[r2SCAN meta-GGA] SiO2 (P4_2/mnm), cleavage fracture on (001) planes, structure type: rutile, bulk interlayer distance at the cut: 1.33 Å, termination: Si + O on each side (remark: on a k-mesh that may miss the band edges): calculated bandgap after rigid cleavage with the two halves far apart = 0.47 eV
[RPBE on PBEsol geometries] Ta (Im-3m), substitutional Ga on the Ta site at the 1/2⟨111⟩ edge dislocation, b = 1/2⟨111⟩, line direction ⟨112⟩, slip plane (110), defect spacing of 8.0 Å along the line (remark: the same calculation in r2SCAN missed its lab check): binding energy to the dislocation (positive = attractive) = 0.58 eV
[rev-vdW-DF2//r2SCAN+rVV10] H-passivated 4H-SiC(000-1), one H on each outermost C, after 4.1 H per nm² have been taken up, reaction 1/2 H2(g) → H(surface), 0.98 nm² supercell (remark: r2SCAN+rVV10 missed its lab check on metals; a rebuilt layer, which a real surface needn't reach; on the hexagonally stacked one of this polytype's two terraces): mean differential reaction energy over the range from zero to this coverage = 0.36 eV, coverage-averaged reaction energy, 2.0 nm⁻² → this coverage = 0.37 eV
[transition-state theory on RPBE with PBEsol's prefactor] isolated Ir adatom at the A step of stepped Pt(111) (square microfacet) (remark: the same calculation in r2SCAN+rVV10 missed its lab check on barriers; functionals disagree on its spin): rate constant k(25 °C) per path for hops along the step's lower edge = 9.7e-05 s⁻¹, rate constant k(100 °C) per path for hops along the step's lower edge = 0.21 s⁻¹, rate constant k(250 °C) per path for hops along the step's lower edge = 1300 s⁻¹, rate constant k(400 °C) per path for hops along the step's lower edge = 160000 s⁻¹